Computed values

wurtz-stannite Cu<sub>2</sub>HgSiS<sub>4</sub>
functional: DFT-r2SCAN
highest mode slope: 7.3 cm-1/GPa
highest mode Gruneisen parameter: 1.12
least Gruneisen parameter of modes from 50 cm-1: -0.9
bulk modulus: 79 GPa

Ni5Al3 (space group Cmmm)
functional: DFT-r2SCAN
highest mode slope: 3.5 cm-1/GPa
highest mode Gruneisen parameter: 1.62
least Gruneisen parameter of modes from 50 cm-1: 1.2
bulk modulus: 188 GPa

TaW<sub>3</sub> (space group Cmcm, orthorhombic)
functional: DFT-r2SCAN
highest mode slope: 1.5 cm-1/GPa
highest mode Gruneisen parameter: 2.02
least Gruneisen parameter of modes from 50 cm-1: 1.0
bulk modulus: 290 GPa

MgGeAs<sub>2</sub> (space group I-42d, tetragonal)
functional: DFT-r2SCAN
highest mode slope: 7.1 cm-1/GPa
highest mode Gruneisen parameter: 1.44
least Gruneisen parameter of modes from 50 cm-1: -1.7
bulk modulus: 59 GPa

CuInSeS (space group I2<sub>1</sub>2<sub>1</sub>2<sub>1</sub>, orthorhombic)
functional: DFT-r2SCAN
highest mode slope: 6.6 cm-1/GPa
highest mode Gruneisen parameter: 1.47
least Gruneisen parameter of modes from 50 cm-1: -1.3
bulk modulus: 67 GPa

GeF2 (space group P212121)
functional: r2SCAN+rVV10
highest mode slope: -6.3 cm-1/GPa
highest mode Gruneisen parameter: -0.21
least Gruneisen parameter of modes from 50 cm-1: -0.4
bulk modulus: 18 GPa

CuCN2 (space group Cmcm)
functional: r2SCAN+rVV10
highest mode slope: 4.0 cm-1/GPa
highest mode Gruneisen parameter: 0.10
least Gruneisen parameter of modes from 50 cm-1: -1.9
bulk modulus: 54 GPa

Zr2Ag (space group I4/mmm)
functional: DFT-r2SCAN
highest mode slope: 2.5 cm-1/GPa
highest mode Gruneisen parameter: 1.34
least Gruneisen parameter of modes from 50 cm-1: 0.9
bulk modulus: 107 GPa